crystal & space group & case & method & remark & result \\
\hline
orthorhombic Ag5Co6Ir & #65 & - & DFT (r2SCAN) & - & formation energy 0.37 eV/atom \\
cubic GaCu2Mn & #225 & I4/mmm symmetry prior to optimization & DFT (PBEsol) & - & K0 141 GPa \\
tetragonal Sn5Ge3O8 & #99 & ε_biax = +1.5% in the (001) plane, all other strains zero & DFT-LDA & - & computed smallest direct gap 0.692 eV \\
monoclinic Pt2VHfSe8 & #10 & spins antiparallel between neighbouring (100) planes & HSE06+D3(BJ) & doubtful: it includes the strain energy of another functional's geometry & relative energy vs. FM start 9.31 meV per V atom \\
orthorhombic Co3Rh & #44 & - & DFT-LDA & without LO-TO splitting & highest phonon wavenumber at q = 0 (without LO–TO splitting) 318 cm⁻¹ \\
orthorhombic Mn2Co3Fe3 & #69 & - & hybrid DFT (HSE06) & doubtful: it includes the strain energy of another functional's geometry & formation energy 0.31 eV/atom \\
Mg2Cd3S3Se2 & Imm2 & +1% uniaxial strain along [001] & DFT (PBEsol) & - & computed VBM–CBM gap 1.29 eV \\
alpha-quartz GeO2 & P3121 & -0.75% uniaxial strain along [1-100] & rigid-ion Morse (force field) & - & elastic strain energy 0.117 meV/atom; uniaxial tensile stress (negative in compression) -0.342 GPa \\
orthorhombic AgMo & #51 & - & EAM (force field) & - & K0 137 GPa \\
orthorhombic SrS3 & #41 & (001)-plane biaxial strain: -1.2% & vdW-DF3-opt1 & - & hole eff. mass (directional harmonic avg.) 0.763 m_e \\
cubic PtNiTa6 & #200 & - & DFT (r2SCAN) & - & volume 16.7 Å^3/atom \\
monoclinic Te2SeSO8 & #8 & +1% [010] uniaxial strain & DFT (r2SCAN) & - & longest O bond length in the first coordination shell 2.063 angstrom; mean strain normal to the load axis -0.172 % \\
orthorhombic Ni2PtCo2Cu3 & #69 & - & DFT (r2SCAN) & - & volume 11.8 Å^3/atom \\
RbK2Cu3P2 & R-3m & - & hybrid DFT (HSE06) & - & computed smallest direct gap 2.072 eV; shear modulus (VRH average) 13.20 GPa; E_Hill 34.02 GPa; elastic modulus C11 43.38 GPa; elastic modulus C12 12.40 GPa; elastic modulus C13 20.44 GPa \\
tetragonal Cd2CuV & #123 & - & LAK & - & N(E) within ~0.4 eV of EF 0.460 states/eV per atom; largest on-site spin moment 2.782 μB \\
Ba2IrNiZn6 & R-3m & +2% uniaxial strain along [1-100], other dimensions held & PET-OMat-S (machine-learned potential) & - & uniaxial tensile stress (negative in compression) 1.696 GPa \\
InGaAlSb3 & Cm & -3% uniaxial strain along [001] & hybrid DFT (HSE06) & without LO-TO splitting & highest phonon wavenumber at q = 0 (without LO–TO splitting) 313 cm⁻¹ \\
orthorhombic Hg3MgTe4 & #38 & - & DFT (r2SCAN) & - & formation energy -0.40 eV/atom \\
monoclinic Nb2Se3 & #11 & +1.5% shear deformation between [001] and [010] & HISS & - & N(E) within ~0.2 eV of EF 0.236 states/eV per atom; elastic strain energy 0.790 meV/atom; shear stress τ 0.821 GPa \\
orthorhombic GaIn4PAs4 & #44 & - & DFT (PBEsol) & - & volume 26.5 Å^3/atom \\
Li7Cu & Fm-3m & - & SevenNet-0 (machine-learned potential) & - & elastic modulus C11 12.44 GPa; elastic modulus C12 15.15 GPa; elastic modulus C44 13.45 GPa \\
Ir3NiGe4 & Pm & - & BEEF-vdW & - & N(E) within ~0.2 eV of EF 0.353 states/eV per atom \\
Co4Pt5Cu & P4/mmm & - & hybrid DFT (HSE06) & doubtful: it includes the strain energy of another functional's geometry & formation energy -0.38 eV/atom \\
rhombohedral SnCdK2I6 & #146 & (0001)-plane biaxial strain: +2% & hybrid DFT (HSE06) & - & computed VBM–CBM gap 1.90 eV \\
orthorhombic NiRuIrMgC & #47 & - & MACE-MPA-0 (machine-learned potential) & - & lowest zone-center optical phonon frequency (negative if imaginary) 76.46 cm⁻¹ \\
monoclinic Ge4SSe2Te & #10 & at 6 GPa & HSE03 & - & computed VBM–CBM gap 0.00 eV \\
tetragonal AgCrSc2 & #123 & - & TM & doubtful: it includes the strain energy of another functional's geometry & formation energy 0.05 eV/atom \\
IrNiSi & P4/nmm & at 1.5 GPa & DFT (PBEsol) & - & volume 12.1 Å^3/atom \\
orthorhombic MoW3S8 & #44 & (010)-plane biaxial strain: -2% & DFT-LDA & doubtful & effective mass of electrons 0.51 m_e \\
orthorhombic SnGaAgSe4 & #74 & - & PET-OMat-S (machine-learned potential) & - & shear modulus (VRH average) 16.17 GPa; E_Hill 44.07 GPa; Poisson's ratio (Hill) 0.362; longitudinal acoustic velocity (polycrystalline average) 3.614 km s⁻¹; transverse wave speed cT in a polycrystalline solid 1.680 km s⁻¹; Debye temperature from elastic wave velocities 191.8 K \\
stannite Cu2CdGeSe4 & I-42m & - & DFT (r2SCAN) & - & median energy of optical transitions 2.966 eV \\
orthorhombic CrZn2S4 & #42 & - & rev-vdW-DF2 & - & volume 21.7 Å^3/atom \\